Calculated properties

| formula | symmetry | case | theory | result |
|---|---|---|---|---|
| Fe₂CoGe | P4/mmm, no. 123 | +0.5% biaxial strain parallel to (100) | optB88-vdW | density of states within about 0.2 eV of the Fermi level 0.955 states/eV per atom; mean Fermi velocity 1.848 10⁵ m/s; spin polarisation near the Fermi level -70.70 %; largest spin moment on one atom 2.324 μB |
| YZrSb | P4/nmm, no. 129 | - | HSE06 | density of states within about 0.2 eV of the Fermi level 0.715 states/eV per atom; shear modulus (Hill average) 43.98 GPa; Young's modulus (Hill average) 113.2 GPa; elastic constant C11 116.9 GPa; elastic constant C12 79.81 GPa; elastic constant C13 58.75 GPa |
| Mn₅Ge | P-3m1, no. 164 | - | r2SCAN+SOC | density of states within about 0.2 eV of the Fermi level 0.659 states/eV per atom; largest spin moment on one atom 3.712 μB; largest orbital moment on one atom, in size 0.004 μB |
| HfZrSe2Te2 | P-3m1 | +1% biaxial strain in the (0001) plane, other dimensions held | HSE06+D3(BJ) | density of states within about 0.2 eV of the Fermi level 0.169 states/eV per atom; energy relative to the unstrained cell 2.181 meV/atom; mean in-plane stress, positive in tension 1.093 GPa |
| antiperovskite Co₃InN | - | at the lattice parameters of Co₃PdN | BEEF-vdW | density of states within about 0.2 eV of the Fermi level 0.575 states/eV per atom; spin polarisation near the Fermi level -38.38 %; largest spin moment on one atom 0.940 μB |
| LaPd₂Pt₂Ag | Imm2, no. 44 | - | HSE06 | density of states within about 0.2 eV of the Fermi level 0.595 states/eV per atom |
| RhNiAl2 | Fm-3m | - | PBEsol | density of states within about 0.2 eV of the Fermi level 0.609 states/eV per atom; mean Fermi velocity 4.908 10⁵ m/s; Drude plasma energy (mean over directions) 6.474 eV; resistivity times mean free path, ρλ (mean over directions) 7.444 10⁻¹⁶ Ω m²; energy relative to the P4/mmm structure 34.37 meV/atom |
| TaW3Mo4 | Pmmm | -1.5% biaxial strain in the (100) plane | OFR2 | density of states within about 0.2 eV of the Fermi level 0.498 states/eV per atom |